{"compound": "V3Se4", "space_group": "C2/m", "system": "(010) surface, 5.0 Å film", "method": "DFT (PBEsol)", "remark": "not the ground state", "mean distance to the nearest neighbour [Å]": 2.329, "distance between the film's outermost nuclei [Å]": 3.959, "shortest distance between two atoms [Å]": 2.109}
{"compound": "TiCu2", "space_group": "P6_3/mmc, #194", "method": "HSE06 hybrid DFT", "net moment [μB per atom]": 0.68}
{"compound": "Hf3Zr9O4", "space_group": "R32, #155", "system": "F replacing O (F_O) (next to 3 Hf and 3 Zr), 1 in 8", "method": "DFT (PBEsol)", "density of states within about 0.4 eV of the Fermi level [states/eV per atom]": 0.609}
{"compound": "Hf2Pt3Se5Te5", "space_group": "Cm", "system": "As substituting for Se (site 1 of 5), 1 in 10", "method": "r2SCAN meta-GGA", "remark": "doubtful: it includes the strain energy of another functional's geometry", "substitution energy [eV]": 0.14}
{"compound": "Mg2HgZnSe4", "space_group": "I-42m, #121", "system": "(100) face, 14.8 Å film", "method": "r2SCAN meta-GGA", "remark": "doubtful: it includes the strain energy of another functional's geometry", "surface energy [J/m²]": 0.83}
{"compound": "NiTa2O6", "space_group": "P42/mnm", "system": "Ru substituting for Ni, 1 in 4", "method": "r2SCAN meta-GGA", "lattice constant a [Å]": 4.761, "lattice constant c [Å]": 9.020, "mean distance from the doped site to its 6 nearest neighbours [Å]": 2.093, "change in volume per atom [%]": 0.717}
{"compound": "Mo6CoRh", "space_group": "Pm-3, #200", "method": "r2SCAN meta-GGA", "volume [Å³ per atom]": 14.9}
{"compound": "Ba2Pt2Ga2SnPbGe2", "space_group": "C2, #5", "method": "HSE12s", "computed band gap [eV]": 0.00}
{"compound": "Mg5Zr3Ta", "space_group": "Imm2, #44", "method": "SG4", "energy of formation [eV per atom]": 0.07}
{"compound": "Cu3Ga", "space_group": "Pmmn, #59", "method": "r2SCAN meta-GGA", "volume [Å³ per atom]": 12.1}
{"compound": "VRh2", "system": "(100) film, about 10 Å thick, with Ni for the outermost Rh", "method": "AM05", "work function [eV]": 4.24}
{"compound": "Sr2GeAsSb", "space_group": "P-1, #2", "method": "DFT (PBEsol)", "lattice constant a [Å]": 4.499, "lattice constant b [Å]": 7.246, "lattice constant c [Å]": 9.771}
{"compound": "FeIr2Pt", "system": "thin film exposing the (100) face, about 8 Å thick", "method": "HSE06 hybrid DFT", "computed band gap [eV]": 0.00}
{"compound": "La2Au3Cu", "space_group": "Pmm2, #25", "system": "neutral Cu antisite on the Au site (Cu_Au) (next to 3 Au), 24-atom cell", "method": "optB88-vdW", "density of states within about 0.4 eV of the Fermi level [states/eV per atom]": 0.703}
{"compound": "Ti2Ni2CuAl5", "space_group": "P4/mbm, #127", "system": "(100) face, 4.3 Å film", "method": "HSE06 hybrid DFT", "work function [eV]": 4.20}
{"compound": "InGa3P2As2", "space_group": "R3m", "system": "neutral Ga-on-P antisite (site 3 of 4), 48-atom cell, from the pure elements", "method": "r2SCAN+D4", "remark": "doubtful: it includes the strain energy of another functional's geometry", "defect formation energy [eV]": 2.51}
{"compound": "YCu2As2", "space_group": "P-3m1, #164", "method": "r2SCAN meta-GGA", "density of states within about 0.2 eV of the Fermi level [states/eV per atom]": 0.453}
{"compound": "InAu2Bi", "space_group": "Pm", "system": "neutral Au interstitial, 24-atom cell, from the pure elements", "method": "DFT (PBEsol)", "defect formation energy [eV]": 0.79}
{"compound": "strontium yttrium oxide", "space_group": "Cmcm, #63", "method": "DFT (PBEsol)", "remark": "doubtful", "hole mass (harmonic mean over directions) [m_e]": 1.395}
{"compound": "Mg2GeSiO6", "space_group": "P21/c", "system": "(010) surface, 7.6 Å film", "method": "r2SCAN+rVV10", "computed smallest direct gap [eV]": 3.411}
{"compound": "EuMgAl3", "space_group": "F222, #22", "method": "SCAN+rVV10", "net moment [μB per atom]": 1.41}
{"compound": "rhombohedral Al4C3", "space_group": "R-3m", "system": "W substituting for Al (4-fold site), 1 in 28", "method": "r2SCAN+D3(BJ)", "substitution energy [eV]": 4.19}
{"compound": "Na2SrSnCl6", "space_group": "R3", "system": "neutral Cl vacancy (site 1 of 2), 30-atom cell", "method": "OFR2", "net spin moment of the cell [μB]": 1, "largest spin moment on one atom [μB]": 0.326}
{"compound": "HfCo6Si6", "space_group": "P6/mmm, #191", "system": "(10-11) face, 3.7 Å film", "method": "PET-OMat-S (machine-learned potential)", "surface energy [J/m²]": 1.83}